Simulation summary

r2SCAN run on Heusler Fe2VSi, (110) face, top layer Fe2VSi, then Fe2VSi finished: outer atoms move out from slab middle (Fe) = 0.03 Å, outer atoms move out from slab middle (Si) = 0.00 Å, outer atoms move out from slab middle (V) = -0.06 Å
r2SCAN run on CsHSO4 [P21/c], (100) surface, ending in O over O and Cs finished: outer atoms move out from slab middle (O) = -0.06 Å
r2SCAN run on Mn3GaN [Pm-3m], (110) surface, ending in half a plane of Mn over MnGaN finished: outer atoms move out from slab middle (Mn) = -0.20 Å
r2SCAN+U run on CaFe2Sb2(PO4)6 [R-3, No. 148], (10-14) face, top layer half a layer of O, then 2 O and FeSb finished: outer atoms move out from slab middle (O) = 0.00 Å
r2SCAN run on K2MoO3S [C2/m], (100) surface, ending in K over O finished: outer atoms move out from slab middle (K) = -0.28 Å
r2SCAN+rVV10 run on ordered Mg0.25Hg0.5Cd0.25Se [I-42m, No. 121], (001) face, top layer half a layer of Hg, then 2 Se finished: outer atoms move out from slab middle (Hg) = -1.33 Å
r2SCAN run on Cr2N [P-31m, No. 162], (10-10) face, top layer Cr2N, then Cr2N and Cr2N finished: outer atoms move out from slab middle (N) = 0.10 Å, outer atoms move out from slab middle (Cr) = 0.07 Å
r2SCAN run on MnCo [Pm-3m, No. 221], (111) face, top layer half a layer of Co, then Mn finished: outer atoms move out from slab middle (Co) = -0.08 Å
r2SCAN+rVV10 run on Na(H3PO4)(HSO4) [P21, No. 4], (001) face, top layer O, then Na finished: outer atoms move out from slab middle (O) = 0.20 Å
r2SCAN run on EuZnGe [P63/mmc, No. 194], (10-12) face, top layer ZnGe, then 2 Eu finished: outer atoms move out from slab middle (Zn) = -0.18 Å, outer atoms move out from slab middle (Ge) = -0.24 Å
r2SCAN run on HfS2 [P21/m], (101) surface, ending in S over S and Hf finished: outer atoms move out from slab middle (S) = -0.01 Å
r2SCAN run on Ti6C3N2 [C2/m, No. 12], (131) face, top layer Ti6C3N2, then Ti6C3N2 finished: outer atoms move out from slab middle (C) = 0.04 Å, outer atoms move out from slab middle (N) = 0.05 Å